DFT results

HSE run on Tl2LiMnH6 [P-3m1], at 2 GPa finished: largest on-site spin moment = 1.716 μ_B